Calculated properties

When the yttrium aluminum nitride YAl₅N₆ (P2/m) is calculated with DFT-LDA (remark: doubtful: it includes the strain energy of another functional's geometry), the formation enthalpy is -1.51 eV per atom. When Pt₃AuPd₂Cu₆ intermetallic (I4mm) is calculated with DFT (PBEsol), the formation enthalpy is -0.11 eV per atom. When TaSiP (P4/nmm) is calculated with mBEEF (remark: doubtful: it includes the strain energy of another functional's geometry), the formation enthalpy is -0.54 eV per atom. When InSn2 (I4/mmm) is calculated with LDA+SOC (remark: doubtful: it includes the strain energy of another functional's geometry), the formation enthalpy is 0.04 eV per atom. We ran r2SCAN meta-GGA on BaOsF6 (R-3) and found that its formation enthalpy is -2.83 eV per atom. We ran HSE06 hybrid DFT on Pt7Cu5 (P4mm) (remark: doubtful: it includes the strain energy of another functional's geometry) and found that its formation enthalpy is -0.13 eV per atom. When W6Ag (R-3) is calculated with r²SCAN+rVV10, the formation enthalpy is 0.30 eV per atom. We ran DFT-LDA on the molybdenum chromium nitride Mo₅Cr₃N₈ (P3m1) (remark: doubtful: it includes the strain energy of another functional's geometry) and found that its formation enthalpy is -1.06 eV per atom. When the lanthanum lead tin oxide La₂PbSnO₆ (R3) is calculated with HSE06 hybrid DFT (remark: doubtful: it includes the strain energy of another functional's geometry), the formation enthalpy is -2.47 eV per atom. When In₂SnTeO₈ (Cmmm) is calculated with DFT (PBEsol), the formation enthalpy is -1.46 eV per atom. When La₄AlGa₃ intermetallic (C2/m) is calculated with PET-OMAD-S (machine-learned potential), the formation enthalpy is -0.60 eV per atom. We ran DFT (PBEsol) on K₃ScH₄F₂ (P-1) and found that its formation enthalpy is -1.30 eV per atom.